Computed values

Compound  Case  Functional  Closest O···Ru contact, O of the molecule to Ru of the surface [Å]  Δz of the precursor's Ru from the undisturbed layer's top heavy atom, positive above it [Å]  Bader net charge of the adsorbate [e]
bare Ru(0001) surface  RuO4 adsorbed on a full inhibitor layer of thiophene (bound by thiophene → C4H4S*; 2.5 per nm²), less one molecule per cell,, 1.57 nm² cell  r2SCAN+rVV10  1.91  0.5  -1.85